Calculated properties

Q: What does r2SCAN on HSE06 geometries give for an In–Li defect pair (In(Hf)–Li(i)) in baddeleyite-type HfO2 (charge +1, spin 1/2, about C1 symmetry, nucleus: O with 3 Hf at 2.04 to 2.12 Å, 2.78 Å from the atom with the most spin) (remark: in a test radical the isotropic part was over 25% off the all-electron value)?
A: The isotropic ¹⁷O HFCC is -6.87 MHz and the anisotropic ¹⁷O hyperfine coupling constant b (A∥ = a + 2b) is -7.48 MHz.

Q: What does r2SCAN on HSE06 geometries give for a Ca–Hf defect pair (CaAl–HfAl) in alpha-Al2O3 (R-3c, no. 167) (charge +2, spin 1, about C1 symmetry, nucleus: O with 3 Al at 1.87 to 1.94 Å, 1 O at 2.13 Å and 1 Ca at 2.14 Å, 5.83 Å from the atom with the most spin) (remark: in a test radical the isotropic part was over 25% off the all-electron value)?
A: The isotropic ¹⁷O HFCC is -41.9 MHz and the anisotropic ¹⁷O hyperfine coupling constant b (A∥ = a + 2b) is -34.6 MHz.